PBEsol predicts that the (110) surface of Fe5Pt4Pd (space group P4/mmm) (5.7 Å film) has an avg. NN distance rNN of 2.611 Å, a z_max − z_min of the slab's atomic positions of 3.779 Å and a minimum nearest-neighbour distance of 2.563 Å.
HSE06 gives substitutional P on the N site (PN) in Mn6CN2 (space group P-31m) (1 in 6) a mean density of states in a window of roughly ±0.4 eV centred on EF of 0.341 states/eV per atom, a spin polarization ratio near the Fermi energy of -25.33 %, a net magnetic moment of the simulation cell (spin only) of 56.86 μB and a highest spin moment of any atom of 3.244 μB.
r2SCAN gives Zr3Cu4Al2 (space group C2/m) a mean density of states in a window of roughly ±0.2 eV centred on EF of 0.733 states/eV per atom.
r2SCAN predicts that a (11-20) slab of strontium digermanide (SrGe2) (space group R-3m) (8.2 Å film) (remark: doubtful: the gap is so narrow that the bands may be crossed or inverted) has a theoretical minimum direct energy gap of 0.148 eV.
LDA predicts that the (010) surface of MnAlSi (space group Pnma) (7.6 Å film) (remark: doubtful) has a net spin moment of 0.36 μB per atom.
SG4 gives a neutral In-on-Sb antisite (InSb) (next to 1 Al and 3 In) in In6AlAs5Sb2 (space group P1) (28-atom cell) a theoretical HOMO-LUMO energy gap ΔEHL of 0.000 eV.
HSE06 gives substitutional Ba on the Sr site (BaSr) (site 1 of 2) in pseudowollastonite-type strontium metasilicate (1 in 6) (remark: doubtful: it includes the strain energy of another functional's geometry) a substitution energy of 0.19 eV.
N12 predicts that the (10-10) surface of YAu4Zn3 (space group R-3m) (3.8 Å film) (remark: doubtful) has a mean density of states in a window of roughly ±0.2 eV centred on EF of 0.477 states/eV per atom.
PBEsol gives a neutral W-on-Zn antisite (WZn) in W2Rh3Zn (space group P4/mmm) (24-atom cell, from the pure elements) (remark: doubtful) an E_f of 1.20 eV.
LDA predicts that a nanosheet of HfP2O6F2 (space group P-3m1) (1 layer) has a conduction band minimum below the vacuum level of 3.37 eV.
r2SCAN gives CoNi4Si10 (space group I4/m) a mean density of states in a window of roughly ±0.4 eV centred on EF of 0.195 states/eV per atom.
PBEsol predicts that substitutional Te on the P site (TeP) in BaMg2P2 (space group I4/mmm) (1 in 18) (remark: doubtful) has a substitution energy of 0.13 eV.
AM05 gives Cd3Zn3Se5Te (space group Cm) (remark: doubtful: it includes the strain energy of another functional's geometry) a formation energy of -0.52 eV per atom.
r2SCAN gives Hf3ZrIn3(0001) (space group P63/m) (7.5 Å film) an avg. NN distance rNN of 3.004 Å, a z_max − z_min of the slab's atomic positions of 5.290 Å and a minimum nearest-neighbour distance of 2.935 Å.
r2SCAN gives Nb3WMo2(010) (space group Cm) (4.8 Å film) a mean density of states in a window of roughly ±0.2 eV centred on EF of 0.901 states/eV per atom.
r2SCAN gives SrCa2Au (space group P4/mmm) a mean density of states in a window of roughly ±0.4 eV centred on EF of 0.835 states/eV per atom.
LDA predicts that a nanosheet of WMo3Se4Te4 (space group Cm) (3 layers) (remark: doubtful) has a conduction band minimum below the vacuum level of 5.29 eV.
r2SCAN gives LaIrPdGa2(100) (space group P4/nmm) (6.4 Å film) (remark: doubtful) a mean density of states in a window of roughly ±0.2 eV centred on EF of 0.517 states/eV per atom.
MACE-MPA-0+D3(BJ) (machine-learned potential) gives the (100) surface of InRhO3 (space group Pnma) (5.4 Å film) an E_surf of 1.46 J/m².
PET-OMat-S (machine-learned potential) predicts that In2AlSb3 (space group Cm) has a volume of 26.8 Å3/atom.
OFR2 gives V2Mn3Ru3 (space group R3m) (remark: doubtful) a mean density of states in a window of roughly ±0.4 eV centred on EF of 0.745 states/eV per atom, a spin polarization ratio near the Fermi energy of 48.60 % and a highest spin moment of any atom of 3.483 μB.
LDA gives the (311) surface of fluorite-type PtSn2 (space group Fm-3m) (9.7 Å film) an electron work function of 4.71 eV.
PBEsol gives CaV4O10 (space group Pm) a mean density of states in a window of roughly ±0.4 eV centred on EF of 0.256 states/eV per atom, a spin polarization ratio near the Fermi energy of 30.26 % and a highest spin moment of any atom of 0.407 μB.
HSE06 predicts that a neutral missing Zn atom (VZn) in Mg4LaZn (space group Pmma) (24-atom cell, from the pure elements) (remark: doubtful: it includes the strain energy of another functional's geometry) has an E_f of 0.78 eV.